DFT results

[DFT-r2SCAN] LiBa4Ta3O12 in Im-3m, #229, H_i^{×}, calculated in a cell of 40 atoms: maximum change in position of a host atom = 0.333 Å
[r²SCAN+D3(BJ)] CuZrBr6 in C2, neutral H interstitial, 32-atom cell: maximum change in position of a host atom = 1.140 Å
[DFT-r2SCAN] Ca6As3O2 in I4/mmm, #139, Ca_i^{×}, calculated in a cell of 33 atoms: maximum change in position of a host atom = 0.491 Å
[DFT-r2SCAN] manganese dioxide in Fd-3m, #227, F_i^{×}, calculated in a cell of 24 atoms (remark: not the ground state): maximum change in position of a host atom = 0.262 Å
[DFT-HSE06] double perovskite La2MnNiO6 in P21/c, #14, V_O^{×} (site 1 of 3), calculated in a cell of 40 atoms: maximum change in position of a host atom = 0.128 Å
[DFT-r2SCAN] Nb2Ru3Sn2 in R3m, #160, Ru_i^{×}, calculated in a cell of 28 atoms: maximum change in position of a host atom = 0.144 Å
[DFT-r2SCAN] Cs4AsI in R-3m, #166, V_Cs^{×} (next to 1 As), calculated in a cell of 24 atoms: maximum change in position of a host atom = 0.276 Å
[DFT-r2SCAN] AgCu2BiF8 in I422, neutral Ag interstitial, 24-atom cell: maximum change in position of a host atom = 0.368 Å
[DFT-r2SCAN] HfTa5Mo6 in Immm, neutral O interstitial, 24-atom cell: maximum change in position of a host atom = 0.308 Å
[DFT-r2SCAN] SrBiBS4 in P-1, neutral H interstitial, 28-atom cell: maximum change in position of a host atom = 0.326 Å
[DFT-r2SCAN] K2RuF6 in P-3m1, #164, O_i^{×}, calculated in a cell of 27 atoms: maximum change in position of a host atom = 1.073 Å
[DFT-r2SCAN] LaPd2O4 in I41/a, #88, O_i^{×}, calculated in a cell of 28 atoms: maximum change in position of a host atom = 0.675 Å
[DFT-r2SCAN] K6MnTe4 in P63mc, #186, V_Te^{×} (8-fold site), calculated in a cell of 44 atoms: maximum change in position of a host atom = 0.236 Å
[DFT-r2SCAN] MgZnO2 in Pmc21, neutral Zn interstitial, 32-atom cell: maximum change in position of a host atom = 0.622 Å
[DFT-r2SCAN] InGa4N5 in Imm2, #44, H_i^{×}, calculated in a cell of 30 atoms: maximum change in position of a host atom = 0.179 Å
[DFT-PBEsol] Ga4Al2NP5 in P3m1, #156, Ga_i^{×}, calculated in a cell of 36 atoms (remark: doubtful: a reported test of magnetic order or of stability may not show what is said of it): maximum change in position of a host atom = 1.639 Å
[DFT-r2SCAN] La2Ru3RhGe4 in P-4m2, #115, La_i^{×}, calculated in a cell of 30 atoms: maximum change in position of a host atom = 0.652 Å
[DFT-r2SCAN] VCr3 in P4/mmm, neutral O interstitial, 32-atom cell: maximum change in position of a host atom = 0.352 Å
[DFT-r2SCAN] Y2Pt8P in Cm, #8, V_Pt^{×} (site 4 of 5), calculated in a cell of 33 atoms: maximum change in position of a host atom = 0.233 Å
[DFT-r2SCAN] CaPd2Ga3 in P6/mmm, #191, Ca_i^{×}, calculated in a cell of 36 atoms: maximum change in position of a host atom = 0.751 Å
[DFT-r2SCAN] Pb3Sn3SSe5 in P3m1, #156, V_Pb^{×} (site 2 of 3), calculated in a cell of 36 atoms (remark: doubtful: the cells may differ in a second way, such as a distortion that only some of them made, so their differences needn't come from the stated change): maximum change in position of a host atom = 0.285 Å
[DFT-r2SCAN] Y5ScAl4 in P4/mmm, #123, V_Sc^{×}, calculated in a cell of 40 atoms: maximum change in position of a host atom = 0.167 Å
[DFT-r2SCAN] CaSn2Bi2 in Cmcm, neutral Bi interstitial, 30-atom cell: maximum change in position of a host atom = 3.480 Å
[DFT-r2SCAN] monoclinic FeNbO4 in P2/c, neutral Nb interstitial, 24-atom cell (remark: doubtful: a label or description may not fit the structure that was computed): maximum change in position of a host atom = 2.323 Å